Calculated properties

r2SCAN gives Ni3PdN [Pm-3m] an ε2 at 0.5 eV excluding the intraband (Drude) term of 81, an ε2 at 0.75 eV excluding the intraband (Drude) term of 47, an ε2 at 1 eV excluding the intraband (Drude) term of 33, an ε2 at 1.25 eV excluding the intraband (Drude) term of 21, an ε2 at 1.5 eV excluding the intraband (Drude) term of 14 and an ε2 at 2 eV excluding the intraband (Drude) term of 11.